chalcopyrite zinc silicon nitride, temperature: 300; Boltzmann equation in r2SCAN; isotropic average of the lattice thermal conductivity tensor at 300 K (Boltzmann transport, r2SCAN meta-GGA) 54.14 W/(m K); lattice thermal conductivity along the least conductive direction at 300 K (r2SCAN) 52.3 W/(m K); lattice thermal conductivity anisotropy ratio κ_max/κ_min at 300 K (BTE, r2SCAN) 1.10; mean relative phonon linewidth at 300 K (BTE, r2SCAN) 0.71 %; ratio of coherence conductivity κc to total lattice thermal conductivity κL at 300 K (BTE with the r2SCAN functional) 0.34 %